DFT results

r²SCAN+U gives KMoP2O7 in P21/c a mean Bader basin volume (K) of 20.4 Å³, a mean Bader basin volume (Mo) of 12.8 Å³, a mean Bader basin volume (P) of 2.8 Å³ and a mean Bader basin volume (O) of 16.0 Å³.